Calculated properties

4L MoS₂ with the stacking sequence AbA-CaC-AcA-CaC (site order: bottom to top, uppercase = anion) was studied in LDA (remark: not checked against measurements), where its mean electrostatic potential at layer 2's atoms minus layer 1's (from the bottom) equals 93.8 mV, its mean electrostatic potential at layer 3's atoms minus layer 2's (from the bottom) equals -0.6 mV and its mean electrostatic potential at layer 4's atoms minus layer 3's (from the bottom) equals -12.9 mV. Within r²SCAN+rVV10, a 4-layer stack of BN in Ab Bc Cb Ba stacking (site order: bottom to top, uppercase = anion) (remark: not checked against measurements) is found to have a mean electrostatic potential at layer 2's atoms minus layer 1's (from the bottom) of 141.9 mV, an electron transfer upward from layer 1 to layer 2 of -3.28 ×10¹² cm⁻², a mean electrostatic potential at layer 3's atoms minus layer 2's (from the bottom) of 4.5 mV, an electron transfer upward from layer 2 to layer 3 of 0.02 ×10¹² cm⁻², a mean electrostatic potential at layer 4's atoms minus layer 3's (from the bottom) of 91.3 mV and an electron transfer upward from layer 3 to layer 4 of -2.96 ×10¹² cm⁻². Within optB86b-vdW, a 3-layer stack of WS2 in AbA BcB CaC stacking (sites lettered from the bottom, anions in capitals) (remark: not checked against measurements) is found to have a mean electrostatic potential at layer 2's atoms minus layer 1's (from the bottom) of -49.4 mV and a mean electrostatic potential at layer 3's atoms minus layer 2's (from the bottom) of -63.9 mV. Within optB86b-vdW, a 5-layer stack of WSe2 in AbA BcB CaC AbA BaB stacking (site order: bottom to top, uppercase = anion) (remark: not checked against measurements) is found to have a mean electrostatic potential at layer 2's atoms minus layer 1's (from the bottom) of -41.1 mV, a mean electrostatic potential at layer 3's atoms minus layer 2's (from the bottom) of -50.8 mV, a mean electrostatic potential at layer 4's atoms minus layer 3's (from the bottom) of -50.2 mV and a mean electrostatic potential at layer 5's atoms minus layer 4's (from the bottom) of -9.8 mV. Within HSE06 on r²SCAN+rVV10 geometries, a 4-layer stack of InSe in AbbA BccB CaaC BccB stacking (sites lettered from the bottom, anions in capitals) (remark: not checked against measurements) is found to have a mean electrostatic potential at layer 2's atoms minus layer 1's (from the bottom) of 13.6 mV, a mean electrostatic potential at layer 3's atoms minus layer 2's (from the bottom) of 0.1 mV and a mean electrostatic potential at layer 4's atoms minus layer 3's (from the bottom) of -13.0 mV. a stack of α-In2Se3 (fourfold side down), α-In2Se3 (fourfold side up) and α-In2Se3 (fourfold side down) (bottom to top) in AbBcA CbAaC BcCaB stacking (sites lettered from the bottom, anions in capitals) was studied in optB86b-vdW (remark: not checked against measurements), where its mean electrostatic potential at layer 2's atoms minus layer 1's (from the bottom) equals -26.0 mV and its mean electrostatic potential at layer 3's atoms minus layer 2's (from the bottom) equals -6.1 mV. Within rev-vdW-DF2, a 5-layer stack of GaSe in AbbA CaaC AbbA CaaC AbbA stacking (site order: bottom to top, uppercase = anion) (remark: not checked against measurements) is found to have a mean electrostatic potential at layer 2's atoms minus layer 1's (from the bottom) of 37.5 mV, a mean electrostatic potential at layer 3's atoms minus layer 2's (from the bottom) of -24.8 mV, a mean electrostatic potential at layer 4's atoms minus layer 3's (from the bottom) of 24.8 mV and a mean electrostatic potential at layer 5's atoms minus layer 4's (from the bottom) of -37.5 mV. a 4-layer stack of H-MoTe2 in AbA BcB CbC BcB stacking (site order: bottom to top, uppercase = anion) was studied in HSE06 on r²SCAN+rVV10 geometries (remark: not checked against measurements), where its mean electrostatic potential at layer 2's atoms minus layer 1's (from the bottom) equals -41.8 mV, its mean electrostatic potential at layer 3's atoms minus layer 2's (from the bottom) equals -0.8 mV and its mean electrostatic potential at layer 4's atoms minus layer 3's (from the bottom) equals -8.5 mV.